Simulation summary

Task: estimate the PET-OMat-S (machine-learned potential) result for LiRh₂Mg (Fm3̄m, No. 225).
Answer: average volume per atom 14.1 Å³/atom

Q: What does r2SCAN meta-GGA give for NaMgBi (R3̄m, No. 166)?
A: The electron effective mass is 0.06 m₀.

Task: estimate the r2SCAN meta-GGA result for PbSi₄C₅ (Imm2, No. 44).
Answer: lowest optical phonon frequency at Γ (imaginary shown as negative) 124.1 cm-1, Tr(κL)/3 at 300 K 112.8 W/mK and isotopically pure lattice thermal conductivity κ_pure at 300 K, averaged over x, y and z 121.0 W/mK

Q: What does HSE06 hybrid DFT give for Al₄SbAs₃ (P2₁, No. 4) (remark: doubtful: it includes the strain energy of another functional's geometry)?
A: The mixing energy relative to AlAs and AlSb in the Pa3̄ structure is 20.86 meV per atom.

Q: What does MACE-MPA-0 (machine-learned potential) give for Ba3SrPt4Ni4 (Pmm2)?
A: The E_f is -0.38 eV/atom.

Q: What does r2SCAN meta-GGA give for BaPd₂Sn₂ (C2/m, No. 12) (uniaxial [100] strain of +0.8%)?
A: The distance from palladium to the furthest atom in its first coordination sphere is 2.996 Å and the avg. transverse strain εT is -0.231 %.

Q: What does vdW-DF2 give for Au₂InGaTe₄ (I4̄2m, No. 121)?
A: The E_f is -0.23 eV/atom.

Task: estimate the DFT (PBEsol) result for TiSi₂C₃ (I4̄m2, No. 119).
Answer: average volume per atom 11.2 Å³/atom